First-principles data

transition-state theory on r2SCAN+rVV10 predicts that tetrakis(dimethylamido)titanium adsorbed on a full inhibitor layer of acetic acid (bound by AcOH + OH* → C2H3O2* + H2O; 3.4 per nm²) on amorphous SiO2 surface with an OH density of 4.1 nm⁻² (1.45 nm² cell, gas at 10 Pa) (remark: not checked against measurements; one patch of a glass that a learned potential made; the slab has a lower form; with estimated vibrations) has a log10 of the equilibrium fractional coverage by the intact molecule, ignoring reactions (250 °C) of -8.7.